DFT results

- Ca3LaGe8 (P-4m2), +1% biaxial strain in the (100) plane: GGA-PBE density of states within about 0.4 eV of the Fermi level 0.350 states/eV per atom, energy relative to the unstrained cell 1.045 meV/atom, mean in-plane stress, positive in tension 0.562 GPa
- FeMnNiPt (Pmmm, #47), biaxially strained by -0.8% in the (001) plane: GGA-PBEsol density of states within about 0.4 eV of the Fermi level 0.914 states/eV per atom, largest spin moment on one atom 3.066 μB, energy relative to the unstrained cell 1.369 meV/atom, mean in-plane stress, positive in tension -2.287 GPa